At the HSE06 hybrid DFT level, hexagonal Mg$_4$IrPtIn$_2$ [P-6m2, hexagonal] shows a calculated VBM–CBM gap of 0.0 eV. According to r2SCAN meta-GGA, the (010) surface of SrSnS2 [P21/m] (4.1 Å film) (remark: doubtful: it includes the strain energy of another functional's geometry) has a surface energy γ of 0.4 J m-2. According to r2SCANh, trigonal HfPt$_2$O$_6$ [P-31m, trigonal] has a calculated max. energy gap near E$_F$ of 2.921 eV and a calculated occupied-unoccupied gap of 2.921 eV. According to HSE06 hybrid DFT, Pd3PtO2Cl4 [C2/m] has a formation energy from the elements of -0.6 eV atom⁻¹. At the r2SCAN meta-GGA level, substitutional bismuth on the silicon site in monoclinic V$_6$SiC$_3$ [P2$_1$/m, monoclinic] (1 in 4) shows an a-axis length of 8.689 Å, a lattice parameter b of 2.912 Å, a c of 9.144 Å, an average of the 8 shortest interatomic distances from the doping site of 2.774 Å and a change in cell volume per atom of 4.354 %. According to HSE06+D3(BJ), a sheet of orthorhombic VOBr$_2$ [Immm, orthorhombic] (2 layers) (remark: doubtful: this k-mesh is coarse for a metal) has an E$_{vac}$ − E$_{VBM}$ of 7.2 eV. According to HSE06 hybrid DFT, hexagonal Au$_2$Cu [P-62m, hexagonal] has a density of electronic states g(E) within roughly 0.2 eV on either side of the Fermi level of 0.227 states/eV per atom. At the GGA-PBEsol level, the (100) surface of MgSeO3 [Pnma] (8.8 Å film) shows an E$_{vac}$ − E$_{VBM}$ of 6.7 eV.